Simulation summary

Crystal	Case	Functional	Remark	Result
pyridine adsorbed on bare β-Si3N4(0001)	associative (non-dissociative) adsorption at 0.67 nm⁻²	RPA+rSE@PBEsol//r²SCAN+rVV10	not checked against measurements; the surface is metastable, as it has a lower form	ΔE_ads (negative means binding) -4.87 eV
the aqueous cleavage of the Si-N bond of Si(CH3)(NH2)2-NHSiH3 (a cluster model of SiCN) by water	3 further explicit waters, in pure water, associative path	ωB97M-V/SMD//B3LYP-D4	this method missed its lab check	ΔG(TS4) vs. separated reactants (Si–N cleavage, 25 °C) 20.7 kJ/mol; free energy of the product complex with respect to the isolated reactants at 25 °C -37.4 kJ/mol
the reaction cyclo[C(CCHO)CCHCHCH]* → cyclo[C(CCH)CCHCHCH]* + O* on Rh(211)	-	harmonic transition-state theory on optB88-vdW//rev-vdW-DF2	the same calculation in rev-vdW-DF2 missed its lab check on barriers	log10 of the rate constant of the forward reaction in s⁻¹ at 200 °C -0.3; log10 of the rate constant of the forward reaction in s⁻¹ at 300 °C 2.1; log10 of the rate constant of the forward reaction in s⁻¹ at 400 °C 3.8; log₁₀(k_−1/s⁻¹), reverse step, per site with θ = 1 for each reacting adsorbate, T = 300 °C -0.3
wurtzite GaN doped with O (6.25% of anion sites), charge-compensated by cation vacancies (2.08% of cation sites)	fully relaxed Ga47N45O3 supercell	r2SCAN	not checked against measurements	piezoelectrically stiffened longitudinal sound velocity along the c axis 7.97 km s⁻¹
amorphous Si2N2O	reaction Si-N + HF → Si-F + H-N of one molecule with one Si-N bond, at one 1.75 Å bond picked as typical, with the attacked Si bonded to 1 O and 3 N, and the leaving N to 3 Si at angles of 87° and 134° to the bond	transition-state theory on r²SCAN+rVV10	not checked against measurements; a learned potential made the glass; other bonds change too; the highest of 3 saddles; no tunnelling or back reaction	log₁₀(k0/s⁻¹) at 900 °C, with the zero-point term absorbed into the prefactor k0 12.2
gas-phase reaction BH2(SMe) → BH2 + SMe	-	a collision-limit estimate on PBE0-D3(BJ)	not checked against measurements	upper-bound log10 k(p→∞) at 200 °C, with k in s⁻¹ -32.8; upper-bound log10 k(p→∞) at 300 °C, with k in s⁻¹ -23.9; upper-bound log10 k(p→∞) at 400 °C, with k in s⁻¹ -17.6
polar orthorhombic (Pca21) HfO2 with Pb on 3.12% of the cation sites and compensating vacancies on 1.56% of the O sites	stress-free, one quasi-random Hf31PbO63 cell	r²SCAN+rVV10	-	V/N_cation 33.28 Å3; mean polar displacement of the anions from their fluorite sites 0.284 Å
the aqueous cleavage of the B-F bond of [B(OH)3-F]⁻ by OH⁻	3 further explicit waters, etchant at 1 mol/L, dissociative path	r²SCAN-D4/SMD//B3LYP-D4	this method missed its lab check; continuum solvation is poor at so high a charge	G(reactant complex) − G(separated reactants) at 25 °C 28.3 kJ/mol; Gibbs energy of the first transition state relative to the separated reactants (B-F breaks, 25 °C) 41.8 kJ/mol; G(intermediate) − G(separated reactants) at 25 °C (bond cleaved, no new bond in its place) 7.9 kJ/mol; free energy of the second transition state (B–O bond formation and hydrogen transfer) with respect to the isolated reactants at 25 °C 45.7 kJ/mol; free energy of the product complex with respect to the isolated reactants at 25 °C -0.6 kJ/mol